Simulation summary

- O6SnSrZr2 in Amm2: HSE06@PBE theoretical smallest direct gap 4.413 eV
- Cd5S2Se2Te in I-4m2, -0.75% biaxial strain in the (100) plane: r²SCANh theoretical smallest direct gap 1.466 eV